orthorhombic HfRuAl (Cmcm) was studied in r²SCAN, where its electrons per atom (filled shells, Hf 5d) equals 2.9, its band centre from the Fermi level (filled shells, Hf 5d) equals -2.27 eV, its electrons per atom (filled shells, Ru 4d) equals 7.5, its band centre from the Fermi level (filled shells, Ru 4d) equals -2.48 eV, its electrons per atom (filled shells, Al 3p) equals 2.2 and its band centre from the Fermi level (filled shells, Al 3p) equals -3.55 eV.

triclinic C12H12CuN10O6 (P-1) was studied in r2SCAN+rVV10, where its net magnetic moment equals 0.02 μB/atom.